DFT results

one-shot HSE06 on r2SCAN+rVV10 orbitals and geometries run on unsupported 5-cation-layer HfO2 (-111) slab cleaved from the monoclinic P21/c phase, uncovered surfaces, 1×2 periodic cell (remark: this method missed its lab check; the k-mesh can miss a band edge) finished: ionisation energy (from the bulk band edge, mean of both faces) = 8.02 eV
r2SCAN+rVV10 run on substrate-free ZrO2 film 6 cation layers thick, cut parallel to the (100) plane of the antipolar Pbca crystal, surface cell repeated 1 by 2, nothing adsorbed, indexed using cell edges of 10.1, 5.3 and 5.1 Å (remark: the same calculation in HSE06 missed its lab check; the k-mesh can miss a band edge) finished: ionisation energy (from the bulk band edge, mean of both faces) = 7.77 eV